First-principles data

ordered HfTa0.5Nb0.5Si0.5Ge0.5 in C2/c was studied in PET-OMat-S (machine-learned potential), where its bulk modulus equals 157 GPa.

Within SevenNet-0 (machine-learned potential), TiNbMoAl in P4mm is found to have a bulk modulus of 157 GPa.

Sb2S2Se in R-3m was studied in rVV10, where its bulk modulus equals 39 GPa.

KNaSe in F-43m was studied in DFT (LDA), where its bulk modulus equals 24 GPa.

Within MACE-MPA-0 (machine-learned potential), InAlBP3 in P3m1 is found to have a bulk modulus of 85 GPa.

Within SevenNet-l3i5 (machine-learned potential), ordered RbIn0.5Ga0.5S2 in P2/m is found to have a bulk modulus of 47 GPa.

BiInNa2IBr5 in P1 was studied in PET-OMat-S (machine-learned potential), where its bulk modulus equals 14 GPa.

AuRb2Cs2I2Cl in P2/m was studied in DFT (PBEsol), where its bulk modulus equals 11 GPa.